Computed values

PBE run on tetragonal Ta2NbRu3 in No. 123, (001)-plane biaxial strain: -1% finished: lattice constant a = 3.043 Å, lattice constant c = 10.33 Å, density = 13.16 g/cm³, mean distance to the nearest neighbour = 2.709 Å, shortest distance from Nb to its first shell of neighbours = 2.861 Å, longest distance from Nb to its first shell of neighbours = 3.451 Å
r2SCAN run on trigonal ordered Hg0.5Zn0.5S in No. 156, under 3 GPa pressure finished: lattice constant a = 3.905 Å, lattice constant c = 19.70 Å, density = 6.320 g/cm³, mean distance to the nearest neighbour = 2.364 Å, shortest distance from Zn to its first shell of neighbours = 2.285 Å, longest distance from Zn to its first shell of neighbours = 2.362 Å